Crystal, Case, Method, Remark, Result
"bare Ge(100), with buckled dimers (p(2×2))", "surface Ge atom (bonded to 3 Ge, and to C of the adsorbate; 0.5 Å below the adsorbate-free surface's top heavy atom) beside intact adsorbed MgCp2, coverage 0.78 per nm²", r2SCAN ΔSCF on r2SCAN+rVV10 geometries, "its lab check passed, but had no case like this; partly dissociated, with a bond stretched by over 18%; a 3p hole stands in for the 3d one", "core-level Ge 3d5/2 binding energy (from the vacuum level of the adsorbate-free surface, calibrated to one measured line) 33.91 eV; core-level Ge 3d5/2 binding-energy shift (relative to the substrate's own line) 0.11 eV; initial-state part of the Ge 3d5/2 shift (relative to the substrate's own line) 0.03 eV; final-state (screening) part of the Ge 3d5/2 shift (relative to the substrate's own line) 0.08 eV"
hydroxylated (1̄11) surface of monoclinic HfO₂ with 2.3 terminal and 2.3 bridging OH groups per nm², "Ge atom (in Cl3Ge; bonded to 3 Cl, and to 3 O of the surface) of reacted GeCl4 (split into Cl3Ge (on Hf and O) and Cl (on Hf)), adsorbed at a surface density of 0.76 × 10¹⁴ per cm²", r2SCAN ΔSCF on r2SCAN+rVV10 geometries, "its lab check passed, but had no case like this; a 3p hole stands in for the 3d one; other products may be lower", "core-level Ge 3d5/2 binding energy (from the vacuum level of the adsorbate-free surface, calibrated to one measured line) 36.81 eV"
H-terminated Si₀.₅Ge₀.₅(100)-(2×1) (one H per dimer atom), "surface Ge atom (bonded to H and 2 Ge, and to Zn of the adsorbate; 0.1 Å above the adsorbate-free surface's top heavy atom) beside reacted ZnMe2 (split into CH3Zn (on Ge) and CH3 (on Si)), adsorbed at a surface density of 0.82 × 10¹⁴ per cm²", PBEsol ΔSCF on r2SCAN+rVV10 geometries, "its lab check passed, but had no case like this; one random arrangement of the alloy; a 3p hole stands in for the 3d one; other products may be lower", "core-level Ge 3d5/2 binding energy (from the vacuum level of the adsorbate-free surface, calibrated to one measured line) 33.69 eV; core-level Ge 3d5/2 binding-energy shift (relative to the substrate's own line) 0.00 eV"